r²SCAN+rVV10 predicts that a freestanding ZnO thin film with (110) surfaces and 10 cation layers derived from the Fm-3m rocksalt structure (2×2 cell, with 3 HF taken up on each face per 51 Å² cell) (remark: not checked against measurements) has a mean metal–ligand bond length of surface OH species attached to 2 metal centres of 1.94 Å, a mean Bader charge of surface μ_2-OH of -0.61 e, a mean metal–ligand bond length of surface OH species attached to 3 metal centres of 2.05 Å and a mean Bader charge of surface μ_3-OH of -0.64 e.
r²SCAN+rVV10 predicts that a free-standing (101) slab of nonpolar orthorhombic (Pbcn) Hf₀.₅Zr₀.₅O₂ with 8 cation layers (indexed on a 4.9 × 5.7 × 5.2 Å cell, Hf and Zr in alternate planes, with 3 H2O taken up on each face per 41 Å² cell) (remark: not checked against measurements) has a mean metal–ligand bond length of surface OH species attached to 2 metal centres of 2.16 Å, a mean Bader charge of surface μ_2-OH of -0.69 e, a mean cation–H₂O bond distance for 1-fold coordinated H₂O at the surface of 2.32 Å and an avg. H₂O Bader charge (at the surface, bound to 1 cation) of -0.01 e.
r²SCAN+rVV10 gives an unsupported (100) slab of rutile GeO₂ (space group P42/mnm) containing 6 cation layers (2×2 cell, with 3 HF taken up on each face per 51 Å² cell) (remark: not checked against measurements; sensitive to the arrangement of H) a mean bond length of OH with 2 nearest-neighbour cations at the face of higher vacuum energy of 1.90 Å and an average Bader charge q(OH) at sites with 2 nearest-neighbour cations on the face of higher vacuum level of -0.59 e.
r²SCAN+rVV10 predicts that a free-standing (011) film of 8 cation layers cut from polar orthorhombic (Pca21) HfO2 (polar axis c, 1×2 cell, with 3 × (OH⁻ added on the positive face and H⁺ added on the negative face) per 74 Å² cell) (remark: not checked against measurements; it may have no barrier to the lower form; only metastable) has a mean distance from OH to its 2 neighboring cations at the surface with positive polarization charge of 2.23 Å and an average QTAIM charge of OH with 2 cation neighbors at the surface with positive polarization charge of -0.71 e.